| compound | theory | reactant Nb-C distance to the leaving group [Å] | total Wiberg-Mayer bond order to the dissociating ligand | relaxed stretching force constant of the bond being broken [N/m] | Bader charge of the leaving ligand in the reactant [e] | electronic dissociation energy to unrelaxed fragments [kJ mol⁻¹] |
|---|---|---|---|---|---|---|
| gas-phase reaction NbEt5 → NbEt4 + Et | PBE0-D3(BJ) | 2.191 | 0.82 | 165 | -0.44 | 300 |